Simulation summary

With PBEsol on r²SCAN+rVV10 geometries, we obtain for a free-standing (101) film of 6 cation layers cut from tetragonal (P42/nmc) ZrO2 (indexed on a 3.6 × 3.6 × 5.2 Å cell, bare, doped with 1 Y for Zr and 1 interstitial H per 45 Å² cell, dopants in the outermost cation layer) (remark: the same calculation in r2SCAN+rVV10 missed its lab check; the doped film is only metastable with the dopants in the middle) a segregation energy relative to the middle of the film (negative = favorable) of -1.844 eV per Y. Calculations on the 6-cation-layer unsupported (101) slab of anatase TiO₂ (space group I41/amd) (2x1 cell, bare film, Y-doped at 2 Ti sites with 1 O vacancy, cell area 39 Å², dopants in the 2nd cation layer) with LDA on r²SCAN+rVV10 geometries (remark: the same calculation in r2SCAN+rVV10 missed its lab check) yield a segregation energy relative to the middle of the film (negative = favorable) of -0.175 eV per Y.